Cs3Pu2ZrSe6 in C2/m
functional: r2SCAN+rVV10
Pu 6d projected DOS at the Fermi level (states/eV per Pu atom): 0.22
Pu 5f projected DOS at the Fermi level (states/eV per Pu atom): 1.97
Zr 4d projected DOS at the Fermi level (states/eV per Zr atom): 1.24
Se 4p projected DOS at the Fermi level (states/eV per Se atom): 0.041